AlInS6Sc2 [#8] by rev-vdW-DF2 -> ΔEf -1.44 eV atom⁻¹
manganese diboride [#166] by DFT (PBEsol) -> ΔEf -0.38 eV atom⁻¹ [lab value: MnB2 (hexagonal, P6/mmm): formation enthalpy -94.1 kJ/mol (298.15 K)]
HgSTeY [#166] by rev-vdW-DF2 -> ΔEf -1.12 eV atom⁻¹
In3GaAs3Bi [P4/mmm] by r2SCAN meta-GGA -> ΔEf 0.01 eV atom⁻¹